Calculated properties

Calculations on tetragonal CuSe3 (space group P4/mmm) with PBE+D3(BJ) yield a computed energy gap of 0.00 eV.
Calculations on trigonal ordered In0.5Ga0.5S (space group P-3m1) (under biaxial strain of +1.5% in the (0001) plane) with GW (G0W0@PBE) yield a computed energy gap of 1.57 eV.
With HSE03, we obtain for hexagonal Sc2GaN3 (space group P6_3/mmc) a computed energy gap of 2.41 eV.
Calculations on alpha-LiAlO2 (space group R-3m) (under biaxial strain of -2.4% in the (0001) plane) with PBEsol+D3 yield a computed energy gap of 7.03 eV.
Experimentally, unstrained SbO2 (phase not stated) has an optical gap of 2.95 eV (UV spectroscopy). Calculations on β-SbO2 (uniaxial strain ∥ [001]: -0.8%) with HSE06@PBE yield a computed energy gap of 3.30 eV.
With AM05, we obtain for trigonal CdHgAsCl (space group P3m1) (in the unit cell of CdHgPCl) a computed energy gap of 0.00 eV.
Calculations on YInGa2O6 (space group R3) (+3% biaxial strain in the (10-10) plane) with HSE06@PBE yield a computed energy gap of 3.35 eV.
With HSE06 hybrid DFT, we obtain for Zr6MnTe2 (space group P-62m) a computed energy gap of 0.00 eV.
With DFT-LDA, we obtain for Li2NiMn3O8 (space group R-3m) (remark: not the ground state) a computed energy gap of 0.00 eV.
Calculations on Co2Pt3Ni3 (space group Pmmm) with DFT (PBEsol) yield a computed energy gap of 0.00 eV.
With GW (G0W0@LDA), we obtain for trigonal InAl2P3 (space group P3m1) a computed energy gap of 1.89 eV.
Measurements on KTaO3 (Pm-3m) find a band gap of 3.6 eV (n-type). Calculations on cubic KTaO3 (space group Pm-3m) (+2.4% biaxial strain in (111), no Poisson relaxation) with PBE0 yield a computed energy gap of 4.05 eV.
Calculations on rhombohedral Sc2LaAlO6 (space group R3) with BLYP yield a computed energy gap of 4.28 eV.
With r²SCAN+rVV10, we obtain for a sheet of NbMoSe2Te2 (biaxial in-plane strain ε = +3%) a computed energy gap of 0.00 eV.
With PBE+D3(BJ), we obtain for orthorhombic ordered Zn0.5Hg0.5S0.75Se0.25 (space group Pmm2) (uniaxial strain ∥ [100]: -1.6%) a computed energy gap of 0.28 eV.
Calculations on monoclinic NbW2Mo (space group P2/m) (under biaxial strain of -1% in the (001) plane) with TPSS yield a computed energy gap of 0.00 eV.
Calculations on tetragonal YVO2Se2 (space group P-4m2) with PBE+rVV10L+U (remark: doubtful: it relaxed to a cell whose proportions differ from the given one's by over 8%) yield a computed energy gap of 0.00 eV.
With GW (G0W0@PBE), we obtain for tetragonal ordered Hf0.75Zr0.25O2 (space group P-4m2) a computed energy gap of 6.01 eV.
When HfSe2 (P-3m1) is measured, the band gap is 1.13 eV (CdI2 type, indirect, optical absorption). Calculations on CdI2-type HfSe2 with PBE+D3(BJ) yield a computed energy gap of 0.27 eV.
Calculations on trigonal Ca2Mg4PBi3 (space group P3m1) with HSE06 hybrid DFT yield a computed energy gap of 1.05 eV.
With DFT-LDA, we obtain for monoclinic CoNi3Si2 (space group P2_1/m) a computed energy gap of 0.00 eV.
In experiments on InGaZnO4 (R-3m), the band gap is 3.5 eV (single crystal). Calculations on rhombohedral InGaZnO4 (space group R3m) with DFT-LDA yield a computed energy gap of 1.16 eV.
Experimentally, unstrained Cu0.8Ni0.2 (alloy) has a band gap of 0 eV (metallic, no gap). With DFT-LDA, we obtain for monoclinic NiCu4 (space group C2/m) (under biaxial strain of -0.5% in the (100) plane) a computed energy gap of 0.00 eV.
In experiments on unstrained SnO2 (rutile, P42/mnm), the band gap is 3.7 eV. Calculations on anatase-type SnO2 (space group I41/amd) (+1.2% biaxial strain in the (001) plane) with HSE06@PBE yield a computed energy gap of 3.15 eV.